Simulation summary

According to PET-OMATPES (a learned potential that was trained on r2SCAN), at its own relaxed structure and not DFT's, LaPt (Cmcm) has an energy of formation of -1.30 eV per atom. Experimentally, it has a formation enthalpy of -199 kJ/mol, or -1.03 eV/atom (298 K, high temperature calorimetry). According to BLYP, monoclinic gallium monotelluride (C2/m) (remark: it relaxed far from the starting structure) has an energy of formation of -0.45 eV per atom. When GaTe (C2/m) is measured, the formation enthalpy is -78 kJ/mol (298 K, calorimetry). According to LAK, α-hexaboron monoxide has an energy of formation of -0.75 eV per atom. According to PBE+D3, ytterbium hexaboride (Pm-3m) has an energy of formation of -0.42 eV per atom.